trigonal MoTiSeTe3 [P3m1, #156], neutral vacant titanium site (site 2 of 2), supercell size: 36 atoms, reference: pure elements by hybrid DFT (HSE06) (remark: doubtful: it includes the strain energy of another functional's geometry) → formation enthalpy 3.87 eV
orthorhombic ordered Mg0.25Cd0.25Zn0.5O [Pmm2, #25], neutral vacant zinc site, supercell size: 32 atoms, reference: pure elements by DFT (PBEsol) → formation enthalpy 5.82 eV